As measured, HgSe (tiemannite, F-43m) has a density of 8.26 g/cm³ (given as specific gravity of mineral). We ran optB86b-vdW on HgSe in C2/c and found that its theoretical density is 8.62 g/cm3.
Measurements on LiVO2 (Fd-3m) find a density of 4.23 g/cm³ (high-pressure form, cubic, single crystal). When LiVO2 in Fd-3m is calculated with DFT (r2SCAN), the theoretical density is 4.29 g/cm3 and the cohesive energy per atom is 5.53 eV/atom.
We ran DFT (r2SCAN) on LuGa3 in P63/mmc and found that its theoretical density is 8.77 g/cm3, its decomposition energy (negative if stable) is 14 meV atom⁻¹, its cohesive energy per atom is 3.70 eV/atom and its N(EF) is 0.26 per eV per atom.
In experiments on ZrBe5 (P6/mmm), the density is 3.598 g/cm³ (X-ray density). We ran DFT (r2SCAN) on ZrBe5 in P6/mmm (no spin) and found that its theoretical density is 3.63 g/cm3, its cohesive energy per atom is 4.38 eV/atom and its N(EF) is 0.27 per eV per atom.
We ran r²SCAN+U+rVV10 on NiHPO4·3H2O in P1 and found that its theoretical density is 2.65 g/cm3.
When schreibersite (Fe2NiP) is calculated with DFT (r2SCAN), the theoretical density is 7.42 g/cm3, the decomposition energy (negative if stable) is 26 meV atom⁻¹, the cohesive energy per atom is 4.65 eV/atom and the N(EF) is 0.50 per eV per atom.
We ran DFT (r2SCAN) on cubic double perovskite Pb2ScSbO6 and found that its theoretical density is 8.44 g/cm3, its decomposition energy (negative if stable) is 36 meV atom⁻¹ and its cohesive energy per atom is 4.97 eV/atom.
We ran r²SCAN+rVV10 on orthorhombic perovskite CaMnO3 and found that its theoretical density is 4.68 g/cm3, its decomposition energy (negative if stable) is -9 meV atom⁻¹ and its cohesive energy per atom is 5.54 eV/atom.
We ran r²SCAN+rVV10 on AcSnN in P21/c and found that its theoretical density is 8.27 g/cm3, its decomposition energy (negative if stable) is 17 meV atom⁻¹ and its cohesive energy per atom is 4.92 eV/atom.
When MnBe2P2 in P-3m1 is calculated with r²SCAN+rVV10, the theoretical density is 3.24 g/cm3, the decomposition energy (negative if stable) is 14 meV atom⁻¹, the cohesive energy per atom is 4.07 eV/atom and the N(EF) is 0.03 per eV per atom.
When NaSr2ReO6 in P21/c is calculated with DFT (r2SCAN), the theoretical density is 5.92 g/cm3, the decomposition energy (negative if stable) is -30 meV atom⁻¹ and the cohesive energy per atom is 5.45 eV/atom.
We ran DFT (PBE) on Ca2FeNbO6 in P21/c and found that its theoretical density is 4.52 g/cm3, its decomposition energy (negative if stable) is 15 meV atom⁻¹ and its cohesive energy per atom is 5.98 eV/atom.
When Ce3Co7P5 in I-4m2 is calculated with DFT (PBE), the theoretical density is 7.58 g/cm3, the cohesive energy per atom is 5.29 eV/atom and the N(EF) is 0.69 per eV per atom.
When Li2FePdO4 in P-1 is calculated with DFT (r2SCAN), the theoretical density is 5.24 g/cm3, the decomposition energy (negative if stable) is 110 meV atom⁻¹ and the cohesive energy per atom is 4.38 eV/atom.
When Ta3C2N in P63/mmc is calculated with DFT (PBE), the theoretical density is 14.46 g/cm3, the decomposition energy (negative if stable) is 17 meV atom⁻¹, the cohesive energy per atom is 8.34 eV/atom and the N(EF) is 0.19 per eV per atom.
In the lab, Bi4SnTe4 (trigonal) shows a density of 8.055 g/cm³ (calculated from X-ray lattice parameters). When Bi4SnTe4 in P-3m1 is calculated with hybrid DFT (HSE06), the theoretical density is 7.78 g/cm3 and the decomposition energy (negative if stable) is 7 meV atom⁻¹.
We ran DFT (PBE) on RbNdTe4 in P4/nbm and found that its theoretical density is 5.43 g/cm3 and its decomposition energy (negative if stable) is -2 meV atom⁻¹.
When KMnF4 in I-4 is calculated with DFT (PBE), the theoretical density is 2.72 g/cm3 and the cohesive energy per atom is 4.19 eV/atom.
When SrLaTiMoO6 in P21 is calculated with DFT (r2SCAN), the theoretical density is 6.17 g/cm3 and the cohesive energy per atom is 6.45 eV/atom.
We ran DFT (r2SCAN) on Rb2HfF6 in Fm-3m and found that its theoretical density is 4.52 g/cm3, its decomposition energy (negative if stable) is 51 meV atom⁻¹ and its cohesive energy per atom is 5.11 eV/atom.
We ran DFT (r2SCAN) on Ga2CrMoO6 in R3 and found that its theoretical density is 6.24 g/cm3, its decomposition energy (negative if stable) is 93 meV atom⁻¹ and its cohesive energy per atom is 5.22 eV/atom.
We ran DFT (r2SCAN) on LiScSi in F-43m and found that its theoretical density is 2.15 g/cm3 and its decomposition energy (negative if stable) is 161 meV atom⁻¹.
When Rh2AlPb in P63/mmc is calculated with DFT (r2SCAN), the theoretical density is 10.59 g/cm3, the decomposition energy (negative if stable) is 244 meV atom⁻¹, the cohesive energy per atom is 4.74 eV/atom and the N(EF) is 0.41 per eV per atom.
When Cs3K2Ni3F11 in P4mm is calculated with r²SCAN+U, the theoretical density is 4.63 g/cm3 and the decomposition energy (negative if stable) is 22 meV atom⁻¹.